Q: What does r2SCANh give for ZnSc2O4 [C2/m]?
A: The electronic dielectric constant is 4.03, the lowest zone-center optical phonon frequency is 85 cm-1 and the highest Γ-point phonon frequency including LO–TO splitting is 800 cm-1.

In experiments on BePo (F-43m), the density is 7.3 g/cm³ (sphalerite).
Task: estimate the HSE06 result for zincblende beryllium polonide.
Answer: calculated Eg (direct) 2.53 eV, volumetric mass density 7.25 g/cm^3 and formation energy with respect to competing phases -152 meV atom⁻¹